Computed values

r²SCAN predicts that Ru-doped Σ3 (112)[1-10] symmetric tilt grain boundary in bcc W (one solute atom per 0.74 nm²) (remark: not checked against measurements) has a solute segregation energy at the fracture surface, lowest-energy site of both surfaces, relative to a substitutional site in bulk W (negative means attraction to the surface) of -1.38 eV.